First-principles data

an intermediate of the gas-phase ligand exchange Ti(N(CH3)2)3Cp + AlH3 → TiH(N(CH3)2)3 + AlH2Cp, singlet, with both the old and the new bonds | ωB97M-V//ωB97X-D3(BJ) (remark: not checked against measurements) | enthalpy at 298 K relative to the separated reactants: -15.6 kJ/mol